Task: estimate the SevenNet-0 (machine-learned potential) result for BiY<sub>4</sub>S<sub>3</sub> (Cmmm).
Answer: volume 23.7 Å³ per atom